Calculated properties

monoclinic La₆SnP₂Se₃ (C2/m), Sn-119 Mossbauer data by r²SCAN+rVV10 → isomer shift at Sn nuclei (CaSnO₃ or SnO₂ standard) 2.04 mm/s, Mössbauer quadrupole splitting of tin 0.11 mm/s, principal EFG component V_zz at the Sn site -1.32 ×10²¹ V/m², η of the EFG at Sn 0.42
monoclinic C₈H₇BrO₂ (P2₁) by r²SCAN+rVV10 → b-axis electron effective mass 1.9 mₑ, a-axis electron effective mass 3.0 mₑ
La2MnRh3Ge4 (P-4m2) by r2SCAN → G-modulus 62.1 GPa, elastic modulus 158 GPa, Poisson's ratio ν 0.27, density 8.23 g/cm3, incompressibility K 115 GPa, A^U 0.35
Sc5InGa3 (P63/mcm) by r2SCAN → density of states at the Fermi energy 0.72 per eV per atom